Computed values

compound	case	functional	remark	¹¹⁵In NMR quadrupolar coupling parameter C_Q [MHz]	EFG tensor asymmetry
am-InGaZnO₄	In atom (bonded to 6 O; 3.44 Å from the defect) at interstitial H (charge +1; as a hydroxyl; nearest metals Zn at 2.5 Å, Ga at 2.5 Å, In at 2.6 Å, In at 3.4 Å and In at 3.4 Å)	r2SCAN	such values missed their lab check, which had only other elements; a learned potential made the glass	304	0.19